Formula  Space group  Theory  Calculated band gap [eV]
ordered W<sub>0.75</sub>Mo<sub>0.25</sub>N  Fmm2, No. 42  MS-PBEl  0.00